Calculated properties

When Se on the Te site in A15 Nb$_3$Te (1 in 8) is calculated with HSE06, the energy of substitution is 0.31 eV.

When IrRh in Pmmn is calculated with r2SCAN, the lattice parameter along the a axis is 2.699 Å, the unit cell dimension b is 3.823 Å, the c is 5.406 Å, the theoretical density is 17.57 g/cm³, the average distance from each atom to its closest neighbor is 2.691 Å and the separation of the closest pair of atoms is 2.691 Å.

We ran SevenNet-0 (machine-learned potential) on neutral interstitial Si in Hf$_2$CoNi$_2$Si$_4$ in P3m1 (36-atom cell, from the pure elements) (remark: doubtful: it relaxed to a cell whose proportions differ from the given one's by over 8%) and found that its formation energy is -1.24 eV.

We ran r²SCAN+rVV10 on Fe substituting for Pd in Ta2PdS6 in C2/m (1 in 5) and found that its lattice parameter along the a axis is 11.94 Å, its unit cell dimension b is 3.275 Å, its c is 9.981 Å, its mean distance between the dopant and its 4 nearest neighbours is 2.265 Å and its atomic volume change ΔΩ/Ω$_0$ is -0.252 %.

When Co substituting for Cr (site 2 of 3) in Cr2Se3 in P-31c (1 in 16) is calculated with HISS (remark: doubtful: the result may owe much to the strain of another method's geometry), the net spin magnetic moment per cell is 45 Bohr magnetons.

We ran BEEF-vdW on ScHfIrCo in F-43m and found that its total magnetic moment per atom is 0.25 μ_B/atom.

When Na on the Cr site in C15 NbCr$_2$ in Fd-3m (1 in 16) is calculated with vdW-DF2, the D(E) averaged from about 0.4 eV below to about 0.4 eV above E$_F$ is 1.068 states/eV per atom.

We ran r²SCAN+D3(BJ) on an atomically thin sheet of Hf$_2$TiS$_4$Se$_2$ in C2/m (2 layers) and found that its theoretical E$_g$ (direct) is 0.595 eV.